formula; case; method; remark; frozen-fragment dissociation energy for loss of neutral HfCl [eV]
reconstructed clean monoclinic HfO₂(001) after O → 2 Cl replacement at a density of 2.8 per nm²; recoil ejection of HfCl from the surface, outward normal recoil direction for the entire HfCl unit, held by 3 Hf-O and 1 Hf-Cl bonds to the surface, Hf 2.27 Å below the uppermost atom, 1.06 nm² slab at 0 K; RPBE on r2SCAN geometries; not checked against measurements; 16.44